[r2SCAN] La3As2Cl [#71], (103) slab: surface energy = 0.6 J/m2
[r²SCAN+rVV10] In2GeTe4 [I-4], (213) surface: surface energy = 0.3 J/m2